DFT results

Crystal, Space group, System, experiment, Method, Remark, Result
zinc gallium oxide (Zn3Ga2O6), R3m, -, -, DFT-PBE, doubtful, mean clamped-ion dielectric constant 4.823; polarization-averaged long-wavelength refractive index 2.196
pseudocubic cadmium indium selenide, -, +4.5% shear strain between [110] and [001], -, DFT-PBEsol, doubtful, mean clamped-ion dielectric constant 8.258; polarization-averaged long-wavelength refractive index 2.874
zinc telluride, P63mc, -, "ZnTe (F-43m): refractive index 2.98 (at 632 nm); ZnTe (cubic, F-43m): electronic permittivity 7.3 (300 K)", DFT-PBEsol, doubtful, mean clamped-ion dielectric constant 9.010; polarization-averaged long-wavelength refractive index 3.002
LiICl2, R-3m, -, -, DFT (LDA), -, mean clamped-ion dielectric constant 3.417; polarization-averaged long-wavelength refractive index 1.849
sodium copper oxide (NaCu3O2), R-3m, -, -, PBEsol+D3(BJ), -, mean clamped-ion dielectric constant 6.066
WMoSe4, Pmma, -0.5% biaxial strain in the (001) plane, -, PBE+D3(BJ), doubtful, mean clamped-ion dielectric constant 13.81; polarization-averaged long-wavelength refractive index 3.716
B3NP2, P3m1, -, -, DFT-PBEsol, doubtful, mean clamped-ion dielectric constant 8.442; polarization-averaged long-wavelength refractive index 2.905
RbN3, P4/mmm, -, -, DFT (LDA), -, mean clamped-ion dielectric constant 2.562; polarization-averaged long-wavelength refractive index 1.601; birefringence n_∥ − n_⊥ relative to the optic axis 0.414; softest optical mode frequency at q = 0 (negative if unstable) 126.8 1/cm
rock-salt cesium chloride, -, +1% uniaxial strain along [111], "unstrained CsCl (Pm-3m): electronic permittivity 2.6 (table mostly at 300 K); unstrained CsCl (rock-salt, Fm-3m): refractive index 1.534 (at 589 nm, high-temperature phase)", DFT-PBE, -, mean clamped-ion dielectric constant 2.364; polarization-averaged long-wavelength refractive index 1.537; birefringence n_∥ − n_⊥ relative to the optic axis 0.003
sodium chloride, P63/mmc, -, "NaCl (Fm-3m): electronic permittivity 2.25 (table mostly at 300 K); NaCl (rock salt, Fm-3m): refractive index 1.52 (at 2000 nm)", DFT-PBE, -, mean clamped-ion dielectric constant 2.470; polarization-averaged long-wavelength refractive index 1.572; birefringence n_∥ − n_⊥ relative to the optic axis 0.019
rutile tin dioxide, -, -, electronic permittivity 3.9 (rutile), DFT-PBE, doubtful, mean clamped-ion dielectric constant 4.863
rock-salt magnesium sulfide, -, at 5 GPa, "MgS (halite type, Fm-3m) at ambient pressure: refractive index 2.272 (at 589 nm); MgS (rock-salt, Fm-3m) at ambient pressure: electronic permittivity 5.11", DFT-PBE, -, mean clamped-ion dielectric constant 5.378; polarization-averaged long-wavelength refractive index 2.319; birefringence n_∥ − n_⊥ relative to the optic axis 0.000
aluminum nitride, -, -, "electronic permittivity 4.6, refractive index 2.11 (at 1550 nm, 300 K)", DFT-PBE, -, mean clamped-ion dielectric constant 4.523; polarization-averaged long-wavelength refractive index 2.127; birefringence n_∥ − n_⊥ relative to the optic axis 0.051
Sr2TlAsI2, P-6m2, -, -, DFT-PBE, doubtful, mean clamped-ion dielectric constant 7.340
NaNbS3, R3c, -, -, DFT-PBEsol, doubtful, mean clamped-ion dielectric constant 15.10; polarization-averaged long-wavelength refractive index 3.886
magnesium silicon nitride, P3m1, "+1.5% biaxial strain in the (0001) plane, other dimensions held", -, RPBE, doubtful, mean clamped-ion dielectric constant 4.902; polarization-averaged long-wavelength refractive index 2.214